An ordered monolayer of the amine C12H27N (R-NH2 → RNH2*, R = dodecyl) on pristine (111) facet of Ni was studied in r2SCAN+rVV10 on rev-vdW-DF2 geometries (remark: not checked against measurements; a small difference, which magnifies errors), where its differential reaction energy per molecule from 3.85 to 4.81 molecules/nm² (negative = favorable) equals -1.4 eV and its differential reaction energy per molecule from 4.81 to 5.50 molecules/nm² (negative = favorable) equals -1.6 eV.

An ordered monolayer of the carboxylic acid C7H6O2 (R-COOH → RCOO* + H*, R = phenyl, H* on a surface anion) on bare tetragonal SrTiO3(001), SrO-ended was studied in rev-vdW-DF2 (remark: not checked against measurements; a small difference, which magnifies errors), where its differential reaction energy per molecule from 2.20 to 3.30 molecules/nm² (negative = favorable) equals -2.1 eV and its differential reaction energy per molecule from 3.30 to 4.95 molecules/nm² (negative = favorable) equals -1.8 eV.

An ordered monolayer of the carboxylic acid C9H18O2 (R-COOH → RCOO* + H*, R = octyl, H* on a surface anion) on bare rutile SnO2(110) was studied in rev-vdW-DF2 (remark: not checked against measurements; sensitive to the slab's thickness; a small difference, which magnifies errors), where its differential reaction energy per molecule from 2.33 to 3.11 molecules/nm² (negative = favorable) equals -2.5 eV.

An ordered monolayer of the phosphonic acid C11H25O3P (R-PO(OH)2 → RPO3H* + ½ H2, R = undecyl) on pristine (111) facet of Pt was studied in BEEF-vdW on rev-vdW-DF2 geometries (remark: not checked against measurements; a small difference, which magnifies errors; at one density or more, includes a rearrangement of the surface), where its differential reaction energy per molecule from 4.28 to 5.00 molecules/nm² (negative = favorable) equals 0.7 eV.

An ordered monolayer of the phosphonic acid C8H19O3P (R-PO(OH)2 → RPO3H* + H*, R = octyl, H* on a surface anion) on bare La2O3(0001) in its hexagonal polymorph was studied in rev-vdW-DF2 (remark: not checked against measurements; a small difference, which magnifies errors; at one density or more, protons moved, so the layer isn't quite the equation's product; at one density or more, includes a rearrangement of the surface), where its differential reaction energy per molecule from 2.99 to 3.74 molecules/nm² (negative = favorable) equals -3.9 eV and its differential reaction energy per molecule from 3.74 to 4.99 molecules/nm² (negative = favorable) equals 0.2 eV.

Within r2SCAN+rVV10 on rev-vdW-DF2 geometries, an ordered monolayer of the phosphonic acid C8H19O3P (R-PO(OH)2 → RPO3H* + H*, R = octyl, H* on a surface anion) on clean GaN(10-10) (remark: not checked against measurements; a small difference, which magnifies errors; at one density or more, protons moved, so the layer isn't quite the equation's product) is found to have a differential reaction energy per molecule from 2.43 to 3.04 molecules/nm² (negative = favorable) of -6.6 eV and a differential reaction energy per molecule from 3.04 to 4.06 molecules/nm² (negative = favorable) of -2.4 eV.

An ordered monolayer of the thiol C12H23F3S (R-SH → RS* + H*, R = 12,12,12-trifluorododecyl, H* on a surface anion) on bare α-Al2O3(0001) was studied in optB88-vdW on rev-vdW-DF2 geometries (remark: not checked against measurements; a small difference, which magnifies errors; at one density or more, protons moved, so the layer isn't quite the equation's product; at one density or more, includes a rearrangement of the surface; at one density or more, a surface atom has sunk, which raises the work function, and another form may be as low), where its differential reaction energy per molecule from 3.41 to 3.83 molecules/nm² (negative = favorable) equals -3.2 eV.

Within BEEF-vdW on rev-vdW-DF2 geometries, an ordered monolayer of the sulfonic acid C4H10O3S (R-SO3H → RSO3* + ½ H2, R = butyl) on pristine (111) facet of Al (remark: not checked against measurements; a thicker slab binds a little more weakly; a small difference, which magnifies errors) is found to have a differential reaction energy per molecule from 3.63 to 4.15 molecules/nm² (negative = favorable) of -1.9 eV and a differential reaction energy per molecule from 4.15 to 4.84 molecules/nm² (negative = favorable) of -0.7 eV.

An ordered monolayer of the carboxylic acid C11H5F17O2 (R-COOH → RCOO* + H*, R = 1H,1H,2H,2H-perfluorodecyl, H* on a surface anion) on bare MgO(100) was studied in rev-vdW-DF2 (remark: not checked against measurements; a small difference, which magnifies errors), where its differential reaction energy per molecule from 2.84 to 3.25 molecules/nm² (negative = favorable) equals -2.5 eV and its differential reaction energy per molecule from 3.25 to 3.79 molecules/nm² (negative = favorable) equals -1.7 eV.

Within rev-vdW-DF2, an ordered monolayer of the thiol C6HF5S (R-SH → RS* + H*, R = pentafluorophenyl, H* on a surface anion) on rutile TiO2, clean (110) surface (remark: not checked against measurements; sensitive to the slab's thickness; a small difference, which magnifies errors) is found to have a differential reaction energy per molecule from 2.09 to 2.61 molecules/nm² (negative = favorable) of -0.2 eV.

Within r2SCAN+rVV10 on rev-vdW-DF2 geometries, an ordered monolayer of the thiol C8H18S (R-SH → RS* + ½ H2, R = octyl) on bare NiAl(110) (remark: not checked against measurements; a small difference, which magnifies errors) is found to have a differential reaction energy per molecule from 3.46 to 4.33 molecules/nm² (negative = favorable) of -1.7 eV.

Within r2SCAN+rVV10 on rev-vdW-DF2 geometries, an ordered monolayer of the amine C10H6F17N (R-NH2 → RNH2*, R = 1H,1H,2H,2H-perfluorodecyl) on bare monoclinic ZrO2(-111) (remark: not checked against measurements; a small difference, which magnifies errors) is found to have a differential reaction energy per molecule from 2.25 to 3.38 molecules/nm² (negative = favorable) of -1.5 eV.

Within optB88-vdW on rev-vdW-DF2 geometries, an ordered monolayer of the amine C6H7N (R-NH2 → RNH2*, R = phenyl) on clean RuAl(110) (remark: not checked against measurements; r2SCAN+rVV10's magnetism here may be an artefact; a small difference, which magnifies errors; at one density or more, a ring has leant over, and binds through its carbons) is found to have a differential reaction energy per molecule from 3.19 to 3.99 molecules/nm² (negative = favorable) of -0.1 eV.

Within optB88-vdW on rev-vdW-DF2 geometries, an ordered monolayer of the carboxylic acid C5H10O2 (R-COOH → RCOO* + ½ H2, R = butyl) on bare WC(0001), ending in W (remark: not checked against measurements; a small difference, which magnifies errors; at one density or more, a carboxylate has bent over, and binds through its carbon too) is found to have a differential reaction energy per molecule from 3.90 to 4.55 molecules/nm² (negative = favorable) of -2.3 eV and a differential reaction energy per molecule from 4.55 to 5.47 molecules/nm² (negative = favorable) of -3.4 eV.

An ordered monolayer of the phosphonic acid C12H11O3P (R-PO(OH)2 → RPO3H* + ½ H2, R = biphenyl-4-yl) on pristine (111) facet of Ir was studied in BEEF-vdW on rev-vdW-DF2 geometries (remark: not checked against measurements; a thicker slab probably binds a little more strongly; a small difference, which magnifies errors), where its differential reaction energy per molecule from 3.93 to 4.49 molecules/nm² (negative = favorable) equals 1.7 eV and its differential reaction energy per molecule from 4.49 to 5.24 molecules/nm² (negative = favorable) equals 1.5 eV.

An ordered monolayer of the phosphonic acid C12H11O3P (R-PO(OH)2 → RPO3H* + ½ H2, R = biphenyl-4-yl) on bare Ag(111) was studied in rev-vdW-DF2 (remark: not checked against measurements; a small difference, which magnifies errors), where its differential reaction energy per molecule from 3.47 to 3.97 molecules/nm² (negative = favorable) equals -2.6 eV and its differential reaction energy per molecule from 3.97 to 4.63 molecules/nm² (negative = favorable) equals -1.9 eV.

An ordered monolayer of the thiol C11H24OS (R-SH → RS* + ½ H2, R = 11-hydroxyundecyl) on pristine (110) facet of Ta was studied in rev-vdW-DF2 (remark: not checked against measurements; a small difference, which magnifies errors), where its differential reaction energy per molecule from 3.72 to 4.35 molecules/nm² (negative = favorable) equals -3.1 eV and its differential reaction energy per molecule from 4.35 to 5.21 molecules/nm² (negative = favorable) equals -3.3 eV.

Within rev-vdW-DF2, an ordered monolayer of the alcohol C4H10O (R-OH → RO* + ½ H2, R = butyl) on pristine (100) facet of Cu (remark: not checked against measurements; a small difference, which magnifies errors) is found to have a differential reaction energy per molecule from 3.94 to 4.51 molecules/nm² (negative = favorable) of -0.9 eV and a differential reaction energy per molecule from 4.51 to 5.26 molecules/nm² (negative = favorable) of -0.7 eV.